First-principles data

Compound & Symmetry & System & Theory & Theoretical band gap [eV] & experiment \\
\hline
germanium diselenide & Fdd2, no. 43 & shear strain of +1.8% between the [100] and [010] directions & DFT-PBEsol & 1.36 & unstrained GeSe2 (amorphous): optical gap 2.24 eV (298 K, approximate) \\